Within TASK, an O vacancy near the interface of SiO2 on the polar faces of 4H-SiC (model 3) (3.2 Å into the amorphous SiO2 from interface 1, the Si face, (0001), of 4H-SiC against SiO2, at a site bonded to 2 Si) (remark: one site in one model; shallow levels aren't counted) is found to have a stable charge across the gap of 4H-SiC of 0.00 e.